Simulation summary

We ran r²SCAN+rVV10 on the reaction W-O + H2S → W-SH + H-O of one molecule with one W-O bond in WO₃ in the amorphous state (at one 1.7 Å bond picked for a low product, with the attacked W bonded to 4 O, and the leaving O to 1 W, before the molecule comes) (remark: a learned potential made the glass; its cells are open ones, with large voids) and found that its Bader charge of the attacked W is 2.89 e and its Bader charge of the leaving O is -0.80 e.